First-principles data

## Pt(001) on CaZrO3(001) (orthorhombic perovskite structure)
r²SCAN+rVV10 results
remark: this method failed a lab check: a work of adhesion's change between two substrates
ideal work of separation (W_sep): 1.58 J/m^2
adhesion work (no more than twice the surface energy of the metal): 1.58 J/m^2
Young's contact angle: 112 deg

## Nb3B2 (100) (P4/mbm) grown on TiTe2 (0001) (P-3m1)
r²SCAN+rVV10 results
separation work: 1.73 J/m^2
shortest interfacial contact distance: 2.56 Å
contact potential: -1.01 eV

## TiAlN2 (001) (P4/mmm) [rock salt (100)] grown on MgO (100) (Fm-3m), fit 2
r²SCAN+rVV10 results
remark: this method failed a lab check: work of separation
separation work: 0.649 J/m^2

## Ta2Se3 (10-1) (P21/m) grown on Al (110) (Fm-3m)
r²SCAN+rVV10 results
separation work: 0.775 J/m^2
shortest interfacial contact distance: 2.54 Å
contact potential: 0.381 eV

## P21/m Pt6Si5(001) on I41/amd WB(001)
r²SCAN+rVV10 results
separation work: 3.48 J/m^2
shortest interfacial contact distance: 2.08 Å
contact potential: 0.505 eV

## Mg (10-11) (P63/mmc) grown on ScGe2 (001) (Cmcm), fit 4
r²SCAN+rVV10 results
separation work: 1.64 J/m^2
shortest interfacial contact distance: 2.49 Å
contact potential: -0.415 eV

## HfS2 (0001) (P-3m1) grown on SnO2 (100) (P42/mnm)
r²SCAN+rVV10 results
separation work: 0.290 J/m^2
shortest interfacial contact distance: 3.06 Å
potential step due to the interface dipole: -0.402 eV

## P63/mmc Cd(10-10) on Pnma LaAsTe(001)
r²SCAN+rVV10 results
remark: this method failed a lab check: work of separation
separation work: 0.822 J/m^2